DFT results

crystal & symmetry & case & theory & remark & result & observed \\
\hline
tetragonal cesium tetrachloroplatinate (Cs2PtCl4) & P4/mmm & Ga-for-Pt substitution, 1 in every 4 substituted & r2SCAN & - & total magnetization of the cell 1 Bohr magnetons; maximum spin magnetic moment on a single atom 0.319 Bohr magnetons & - \\
monoclinic ordered In0.5Al0.5P & Cm & As-for-P substitution (site 1 of 6), 1 in every 18 substituted & HSE06 & - & calculated width of the largest electronic gap close to EF 2.146 eV; calculated HOMO-LUMO gap 2.146 eV & In0.5Al0.5P (alloy, F-43m): smallest direct gap = 2.61 eV (film, 6e+17 carriers per cm³, p-type cladding layer in laser structure, photoreflectance) \\
cubic MnGa12 (001) surface & Im-3 & film thickness 3.7 Å & HSE06 & - & total magnetic moment per atom 0.33 Bohr magnetons per atom & - \\
La2Ni3MnGe4 & P-4m2 & Al substituting for Ge (site 1 of 3), 1 in 16 & PBEsol & - & electronic density of states near the Fermi level (within about 0.4 eV) 0.634 states/eV per atom; spin polarisation in the vicinity of the Fermi level 4.41 %; total magnetization of the cell 10.59 Bohr magnetons; maximum spin magnetic moment on a single atom 2.841 Bohr magnetons & - \\
BaInTaO5 & - & (110) film, about 11 Å thick (on the ordered crystal's own axes) & r2SCAN & - & calculated energy band gap 3.16 eV & - \\
HgZnSSe & Pm & (010) surface, 14.1 Å film & HSE06 & - & E_vac − E_CBM 4.32 eV & - \\
rhombohedral Cu6Zn & R-3 & - & SevenNet-0 (machine-learned potential) & - & C44 28.74 GPa; νH 0.389; speed of sound (longitudinal, polycrystalline) 4.489 km/s; vt (polycrystal) 1.916 km/s; Debye temperature derived from elastic moduli 280.9 K & - \\
monoclinic Ag3Al & C2/c & neutral Al-on-Ag antisite defect (next to 9 Ag and 3 Al), 32-atom supercell, Ag-rich conditions & r2SCAN & doubtful & E_f 0.09 eV & - \\
tetragonal BaYPt2 & P4/mmm & - & r2SCAN & - & a-axis lattice constant 3.603 Å; c-axis lattice parameter 7.515 Å; crystal density 10.49 g/cm^3; nearest-neighbor distance averaged over all atoms 3.070 Å; minimum atomic pair distance r_min 2.960 Å & - \\
ZnMoF6 & - & Nb substituting for Mo in a sheet, 1 in 4 & r2SCAN+rVV10 & - & WF 5.89 eV & - \\
monoclinic Na3Mg2BiO6 & C2/m & neutral Li interstitial, 36-atom supercell, elemental reference states & PET-OMat-S (machine-learned potential) & - & E_f -0.42 eV & - \\
rhombohedral VIn3Ga & R-3m & - & PBEsol & - & formation energy from the elements 0.05 eV per atom & - \\
orthorhombic Pd4Sn (100) surface & Fdd2 & film thickness 9.6 Å & HISS & - & calculated energy band gap 0.00 eV & - \\
Rb3Li3ZnCd2S6 & F222 & - & PBEsol+D3 & - & effective mass of electrons 0.24 m_e & - \\
thortveitite-type Sc2Ge2O7 & C2/m & Li substituting for Ge, 25% Li & optB88-vdW & - & total magnetization of the cell 2.999 Bohr magnetons; maximum spin magnetic moment on a single atom 0.559 Bohr magnetons & - \\
monoclinic HfTeSe4 & P2/m & two-dimensional structure, N = 4 layers & r2SCAN+D3(BJ) & - & effective mass of electrons 0.17 m_e & - \\
orthorhombic YNbN2O & Pmc2_1 & - & MACE-MPA-0 (machine-learned potential) & - & bulk modulus 118 GPa & - \\
cubic RhZnSb & F-43m & neutral Rh vacancy, simulation box of 24 atoms & optB88-vdW & - & electronic density of states near the Fermi level (within about 0.4 eV) 0.555 states/eV per atom & - \\
orthorhombic Ni5Al & Cmmm & Zn-for-Al substitution, 1 in every 6 substituted & PBEsol & - & electronic density of states near the Fermi level (within about 0.4 eV) 1.245 states/eV per atom; spin polarisation in the vicinity of the Fermi level -26.68 %; total magnetization of the cell 7.87 Bohr magnetons; maximum spin magnetic moment on a single atom 0.312 Bohr magnetons & - \\
orthorhombic SRO (SrRuO3) & Imma & - & optB88-vdW & doubtful: it includes the strain energy of another functional's geometry & formation energy from the elements -2.20 eV per atom & - \\
trigonal BaCa2RuFe2O9 & P3m1 & - & HSE06 & doubtful: it includes the strain energy of another functional's geometry & Ba3RuFe2O9–Ca3RuFe2O9 mixing energy (P-3m1 endmembers as reference) 3.910 meV/atom & - \\
rhombohedral Ba3Cu3Si2 & R-3m & - & HSE06 & - & electronic density of states near the Fermi level (within about 0.4 eV) 0.345 states/eV per atom & - \\
orthorhombic W2Co4NiPt & Cmmm & - & r2SCAN & - & atomic volume 12.1 Å^3/atom & - \\
tetragonal neodymium oxybromide (NdOBr) & P4/nmm & - & HSE06 & - & maximum spin magnetic moment on a single atom 2.831 Bohr magnetons & - \\